Computed values

Calculations on an In atom (bonded to 5 O; 2.67 Å from the defect) at an O vacancy (charge 0; the missing O was bonded to 2 In and 1 Ga; nearest metals Ga at 1.7 Å, In at 1.9 Å, In at 2.7 Å, In at 3.5 Å and In at 3.6 Å) in glassy InGaZnO₄ with HSE06 on r2SCAN geometries (remark: such values missed their lab check, which had only other elements; a learned potential made the glass) yield a quadrupole coupling C_Q of ¹¹⁵In of -318 MHz.